We ran r2SCAN on Y3Sc2Ge3 [P63/mcm, No. 193] (remark: the magnetic order is undecided) and found that its largest atomic moment is 0.15 μB, its magnetisation is 0.04 T, its size of the spin polarisation at Fermi level is 19 % and its lead of parallel spins over the best other order is 3 meV per magnetic atom. When RbCa3FeTa3O13 [P21, No. 4] is calculated with r2SCAN, the largest atomic moment is 3.03 μB, the magnetisation is 0.00 T and the lead of parallel spins over the best other order is -12 meV per magnetic atom. We ran r2SCAN+U on Ag11V12O36 [C2, No. 5] (remark: the magnetic order is undecided) and found that its largest atomic moment is 0.12 μB, its magnetisation is 0.01 T, its size of the spin polarisation at Fermi level is 69 % and its lead of parallel spins over the best other order is 3 meV per magnetic atom. When La2EuO2 [I4/mmm] is calculated with r2SCAN, the largest atomic moment is 7.44 μB, the magnetisation is 0.00 T, the size of the spin polarisation at Fermi level is 0.00 % and the lead of parallel spins over the best other order is -8.3 meV per magnetic atom. We ran r2SCAN on LuV6S8 [P2/c, No. 13] and found that its largest atomic moment is 2.18 μB, its magnetisation is 0.01 T and its lead of parallel spins over the best other order is -161 meV per magnetic atom. We ran r2SCAN on LiSr5GdMg5O12 [P-1, No. 2] and found that its largest atomic moment is 6.87 μB, its magnetisation is 0.00 T and its lead of parallel spins over the best other order is -1 meV per magnetic atom. When NaNi2O4 [R-3m, No. 166] is calculated with r2SCAN+U, the largest atomic moment is 1.65 μB, the magnetisation is 0.00 T and the lead of parallel spins over the best other order is -4.3 meV per magnetic atom. We ran r2SCAN on WRu6Si [P-6m2, No. 187] and found that its largest atomic moment is 0.32 μB, its magnetisation is 0.18 T, its size of the spin polarisation at Fermi level is 28 % and its lead of parallel spins over the best other order is 5 meV per magnetic atom.